GGA-PBEsol predicts that the Co-Ag-Cu-Al compound CoAgCuAl (space group I-4m2) (-1% equibiaxial strain in (001)) has an electronic density of states near the Fermi level (within about 0.4 eV) of 0.886 states/eV per atom, a maximum local spin moment of 0.889 Bohr magnetons, a strain-induced change in total energy of 1.245 meV atom⁻¹ and an average in-plane normal stress (+ tensile, − compressive) of -1.494 GPa.
r²SCAN predicts that the Mn-Pt-Ni compound MnPt5Ni6 (space group P4/mmm) (biaxially strained by +2% in the (001) plane, cell otherwise fixed) has an electronic density of states near the Fermi level (within about 0.4 eV) of 0.958 states/eV per atom, a spin polarization ratio near the Fermi energy of -58.11 %, a maximum local spin moment of 3.823 Bohr magnetons, a strain-induced change in total energy of 14.72 meV atom⁻¹ and an average in-plane normal stress (+ tensile, − compressive) of 8.672 GPa.
LAK predicts that the Au-Ni-Sn compound AuNiSn2 (space group R3) has an electronic density of states near the Fermi level (within about 0.4 eV) of 0.436 states/eV per atom.
LAK gives TiTaSi4 (titanium tantalum silicide) (space group P21/m) (+1% equibiaxial strain in (001)) an electronic density of states near the Fermi level (within about 0.4 eV) of 0.365 states/eV per atom.
GGA-PBEsol predicts that Ag2CuO3 (silver copper oxide) (space group C2/c) (+1.5% uniaxial strain parallel to [100]) has an electronic density of states near the Fermi level (within about 0.4 eV) of 0.496 states/eV per atom, a strain-induced change in total energy of 0.468 meV atom⁻¹ and an axial stress under uniaxial loading (tensile positive) of 0.773 GPa.
GGA-PBEsol gives TaNbMo2C2 (tantalum niobium molybdenum carbide) (space group P3m1) (P3m1 ordered phase, 40% dissimilar pairs) an electronic density of states near the Fermi level (within about 0.4 eV) of 0.366 states/eV per atom.
revPBE gives BaCo2AsPO8 (space group R3) (remark: doubtful) an electronic density of states near the Fermi level (within about 0.4 eV) of 0.339 states/eV per atom and a spin polarization ratio near the Fermi energy of -99.91 %.
GGA-PBE predicts that Hf5CrN6 (hafnium chromium nitride) (space group P4/mmm) (keeping the Hf5TiN6 lattice) has an electronic density of states near the Fermi level (within about 0.4 eV) of 0.316 states/eV per atom, a spin polarization ratio near the Fermi energy of 7.14 % and a maximum local spin moment of 3.039 Bohr magnetons.